Computed values

Q: What does MACE-MPA-0+D3(BJ) (machine-learned potential) give for Sb6Se6TeS2 in Cm?
A: The atomic volume is 26 A^3/atom.

Q: What does PET-OMat-S (machine-learned potential) give for ordered In0.2Al0.8As0.2Sb0.8 in Imm2?
A: The atomic volume is 30 A^3/atom.

Q: What does r2SCAN give for SiGe7 in Cm?
A: The atomic volume is 22 A^3/atom.

Task: estimate the PBEsol result for Al2GeMgN4 in Amm2.
Answer: atomic volume 11 A^3/atom